optB88-vdW//rev-vdW-DF2 run on NH2NH on Ru(0001) in the presence of preadsorbed EtCp (1.3 ligands/nm²), 1.59 nm² cell (remark: the same calculation in rev-vdW-DF2 missed its lab check on clean surfaces) finished: E_form using NH3 gas and H2 gas as references = 0.29 eV